* reaction Rh(EtCp)(cod)* + O* → Rh(cod)* + cyclo[C(CH2CH3)CH(O)CHCHCH]* on Rh(100), cod: 1,5-cyclooctadiene: optB88-vdW//rev-vdW-DF2 (remark: this method puts whole depositions too far uphill; an adsorbed state has a lower form, perhaps behind a barrier) energy of reaction with all species adsorbed separately -1.85 eV
* loss of one H atom from adsorbed CHCHCHCHCCH to the Ir(100) surface, leaving CHCHCCHCCH* and H*: RPBE//rev-vdW-DF2 (remark: not checked against measurements) energy of reaction with all species adsorbed separately -0.01 eV